Simulation summary

Q: What does DFT (LDA) give for a neutral As vacancy (site 2 of 4) in monoclinic In₄GaAs₄Sb (#8) (relative to the pure elements, supercell of 30 atoms) (remark: doubtful: it includes the strain energy of another functional's geometry)?
A: The formation energy E_f is 2.68 eV.

Q: What does PET-MAD-S 1.6 (machine-learned potential) give for a neutral Pd vacancy in cubic Pd₃Bi₂S₂ (#199) (relative to the pure elements, supercell of 28 atoms)?
A: The formation energy E_f is 1.09 eV.

Task: estimate the DFT-PBEsol result for a neutral Al vacancy (next to 6 Al and 6 Zr) in trigonal HfZr₃Al₂C₂ (#156) (relative to the pure elements, supercell of 32 atoms).
Answer: formation energy E_f 2.68 eV

Q: What does MACE-MPA-0 (machine-learned potential) give for a neutral Ca antisite on the Pt site (12-fold site) in triclinic CaPt₅Sb (#2) (relative to the pure elements, supercell of 42 atoms)?
A: The formation energy E_f is -1.91 eV.

Task: estimate the DFT-PBEsol result for a neutral K vacancy in tetragonal Rb₂KNbO₄ (#121) (relative to the pure elements, supercell of 40 atoms).
Answer: formation energy E_f 3.80 eV

Task: estimate the mBEEF result for a neutral Ge vacancy in rhombohedral Nb₂Mn₃Ge (#166) (relative to the pure elements, supercell of 24 atoms) (remark: doubtful: it includes the strain energy of another functional's geometry).
Answer: formation energy E_f 3.79 eV

Task: estimate the PET-OMat-S (machine-learned potential) result for a neutral Rh vacancy (4-fold site) in La2Rh3AuGa4 (P-4m2) (30-atom cell, from the pure elements).
Answer: formation energy E_f 1.27 eV

Task: estimate the DFT-r2SCAN result for a neutral Se vacancy (4-fold site) in Sn2Ge5Se3Te4 (P1) (28-atom cell, from the pure elements).
Answer: formation energy E_f 1.82 eV

Q: What does MACE-MPA-0 (machine-learned potential) give for a neutral Si antisite on the C site (4-fold site) in trigonal Ge₅Si₅C₂ (#156) (relative to the pure elements, supercell of 36 atoms)?
A: The formation energy E_f is -1.51 eV.

Q: What does DFT-r2SCAN give for neutral interstitial Pd in tetragonal LaPd₄P₂ (#136) (relative to the pure elements, supercell of 28 atoms)?
A: The formation energy E_f is 2.21 eV.

Q: What does r2SCAN+D3(BJ) give for a neutral Ge vacancy in tetragonal Ti₃GeO₈ (#115) (relative to the pure elements, supercell of 48 atoms)?
A: The formation energy E_f is 12.11 eV.

Task: estimate the DFT-r2SCAN result for a neutral H vacancy (site 2 of 2) in tetragonal K₄H₃F (#139) (relative to the pure elements, supercell of 32 atoms).
Answer: formation energy E_f 1.20 eV

Q: What does revTPSS give for a neutral Lu vacancy in monoclinic LuBiO₄ (#15) (relative to the pure elements, supercell of 24 atoms) (remark: doubtful: it includes the strain energy of another functional's geometry)?
A: The formation energy E_f is 14.49 eV.

Task: estimate the DFT-r2SCAN result for a neutral P vacancy (9-fold site) in hexagonal MgCr₆P₄ (#187) (relative to the pure elements, supercell of 33 atoms) (remark: doubtful: it includes the strain energy of another functional's geometry).
Answer: formation energy E_f 2.74 eV

Q: What does DFT-PBEsol give for a neutral Ga antisite on the P site (site 2 of 2) in orthorhombic GaAl₆P₄As₃ (#44) (relative to the pure elements, supercell of 28 atoms) (remark: doubtful)?
A: The formation energy E_f is 3.39 eV.

Task: estimate the r2SCAN+SOC result for a neutral Ni vacancy in hexagonal Ni₂Sn₃ (#194) (30-atom cell, Sn-rich growth conditions).
Answer: formation energy E_f 0.63 eV

Q: What does DFT-r2SCAN give for a neutral Pd vacancy (next to 8 Pd, 2 Pt and 2 V) in orthorhombic VPt₂Pd₆ (#69) (relative to the pure elements, supercell of 27 atoms)?
A: The formation energy E_f is 1.23 eV.

Q: What does DFT-r2SCAN give for a neutral Se vacancy (site 1 of 5) in rhombohedral MgZn₆Se₅Te₂ (#160) (relative to the pure elements, supercell of 42 atoms)?
A: The formation energy E_f is 3.94 eV.

Q: What does DFT-r2SCAN give for a neutral Ru antisite on the Co site (next to 8 Al, 4 Co and 2 Ru) in orthorhombic RuCoAl₂ (#25) (relative to the pure elements, supercell of 24 atoms)?
A: The formation energy E_f is -0.36 eV.

Task: estimate the DFT-r2SCAN result for a neutral N vacancy in Y4SnN2S (P-6m2) (32-atom cell, from the pure elements).
Answer: formation energy E_f 4.74 eV

Q: What does HSE06+D3(BJ) give for a neutral S vacancy (site 3 of 4) in monoclinic ZrTi₂SnS₈ (#10) (relative to the pure elements, supercell of 24 atoms) (remark: doubtful: it includes the strain energy of another functional's geometry)?
A: The formation energy E_f is 2.51 eV.

Q: What does DFT-HSE06 give for a neutral Ru vacancy in cubic Hf₂Ru₆C (#225) (relative to the pure elements, supercell of 36 atoms) (remark: doubtful: it includes the strain energy of another functional's geometry)?
A: The formation energy E_f is 2.35 eV.

Task: estimate the r2SCAN+rVV10 result for a neutral Ba vacancy (site 1 of 2) in LiBa3Ru2O9 (P-3m1) (30-atom cell, from the pure elements).
Answer: formation energy E_f 8.35 eV

Q: What does DFT (LDA) give for a neutral V-on-Au antisite in Ag2AuVS4 (I-42m) (32-atom cell, from the pure elements) (remark: doubtful: it includes the strain energy of another functional's geometry)?
A: The formation energy E_f is -0.90 eV.